DFT results

Ca2Au5Si2 (P4/mmm) by r²SCAN -> bulk modulus K 91 GPa
Ti2MnPdPt2Al2 (P-4m2) by r²SCAN -> elastic stiffness constant C$_{11}$ 251 GPa, elastic stiffness constant C$_{12}$ 71.4 GPa, elastic stiffness constant C$_{13}$ 149 GPa, elastic stiffness constant C$_{33}$ 188 GPa, elastic stiffness constant C$_{44}$ 82.5 GPa, elastic stiffness constant C$_{66}$ 17.4 GPa